{"compound": "Ga–N bond cleavage in GaF₂(H₂O)-NHGa(OH)₂(H₂O) (a cluster model of GaN) by OH⁻ in aqueous solution", "system": "3 further explicit waters, etchant at 1 mol/L, hydrolysis", "method": "PBE0-D3(BJ)/SMD//B3LYP-D4", "remark": "this method missed its lab check; the change with temperature is unreliable; the metal has fewer neighbors than in many solids, so may react far more easily than its film; the metal may hold too few waters; ωB97M-V's barriers on metals are below measured ones; forms with a further bridge, which can be much lower, were left out", "log10 k (Eyring, per bond, k in s⁻¹, 80 °C, 1 M etchant)": 5.5}
{"compound": "Al-vacancy defect near the interface of pseudomorphically strained Al₀.₂₅Ga₀.₇₅N on GaN(0001)", "system": "3.5 Å into the Al0.25Ga0.75N from interface 2, the N face, (000-1), of GaN against Al0.25Ga0.75N, at a site bonded to 4 N", "method": "TASK", "remark": "one site in one model; one charge is only metastable; a broken-symmetry spin state; the same calculation in HSE06 missed its lab check", "energy of the +1/0 transition level relative to the valence-band edge of GaN [eV]": -0.01}
{"compound": "(111) superlattice composed of the perovskites BaTiO₃ and BaZrO₃", "system": "2 and 2 cation planes in turn, stress-free, space group Cm", "method": "r²SCAN+rVV10", "remark": "not checked against measurements", "average Ba bond length [Å]": 2.890, "min. Ba bond length [Å]": 2.791, "effective CN of Ba atoms": 11.9, "largest barium shift from the ideal position [Å]": 0.10, "average Ti bond length [Å]": 1.985, "min. Ti bond length [Å]": 1.915}
{"compound": "6-layer stack of BN in Ab Ca Ab Bc Ca Ab stacking", "system": "sites lettered from the bottom, anions in capitals", "method": "HSE06 on r²SCAN+rVV10 geometries", "remark": "not checked against measurements", "average electrostatic potential at the atoms of layer 2 relative to those of layer 1 (layers numbered from the bottom) [mV]": -86.9, "average electrostatic potential at the atoms of layer 3 relative to those of layer 2 (layers numbered from the bottom) [mV]": 115.9, "average electrostatic potential at the atoms of layer 4 relative to those of layer 3 (layers numbered from the bottom) [mV]": 119.2, "average electrostatic potential at the atoms of layer 5 relative to those of layer 4 (layers numbered from the bottom) [mV]": 116.6, "average electrostatic potential at the atoms of layer 6 relative to those of layer 5 (layers numbered from the bottom) [mV]": 90.1}
{"compound": "amorphous SiO₂ on an amorphous InGaZnO₄ substrate", "system": "O atom (bonded to 1 Zn at 1.99 Å and 2 In at 2.04 Å; 3.5 Å from the defect's centre; 1.2 Å into the amorphous InGaZnO4 from the interface) at an O vacancy with added H (charge +1; 1.3 Å into the amorphous SiO2 from the interface) in a stack", "method": "HSE06 ΔSCF", "remark": "atoms' shifts narrowly missed their lab check; one small model of the interface; includes a wider rearrangement of the stack; atoms move off their sites; the passivant doesn't stay bonded at the defect; a lower structure may be missing", "O 1s core-level shift relative to the same atom in the defect-free structure [eV]": 0.06}
{"compound": "cubic rhodium", "space_group": "Fm3̄m", "system": "cleavage along a (111) plane doped with Pd at Rh sites, 4.0 Pd per nm² or 1 per 4 primitive cells of the plane, neutral cell, cut between atomic planes 2.19 Å apart", "method": "DFT-r2SCAN", "remark": "this method missed its lab check; r2SCAN probably overstates the clean faces' magnetism", "segregation energy per Pd atom from the bulk to the relaxed fracture surface (negative for an embrittler) [eV]": -0.46, "relative shift of the relaxed separation work from the pure-crystal value [%]": -6.5}
{"compound": "cubic diamond (carbon)", "system": "Se on a lattice site (Se_C), net spin 0 μB at charge 0 and 1 μB at charge -1, in a metastable form at charge 0", "method": "DD-r²SCAN", "remark": "such values missed their lab check", "0 K emission peak width (FWHM) for capture of a VBM hole by the -1 charge state [eV]": 0.33}
{"compound": "amorphous GaZnO_x (Ga/Zn = 1/5)", "system": "Ga atom (bonded to 5 O; to 4 O without the defect; 3.93 Å from the defect) at interstitial H (charge +1; as a hydroxyl; nearest metals Zn at 2.3 Å, Zn at 2.4 Å, Zn at 2.4 Å, Ga at 2.6 Å and Zn at 3.1 Å)", "method": "DFT-r2SCAN", "remark": "such values missed their lab check; a learned potential made the glass; includes a lasting rearrangement of the glass", "⁷¹Ga QCC (C_Q) [MHz]": -21.2, "electric field gradient asymmetry parameter": 0.18}